With DFT (r2SCAN), we obtain for the cesium calcium rhodium germanide CsCaRh4Ge4 (space group P4/mmm) an enthalpy of formation of -0.69 eV per atom.
With DFT (r2SCAN), we obtain for PaNdN2Se (space group P2/m) an enthalpy of formation of -2.04 eV per atom.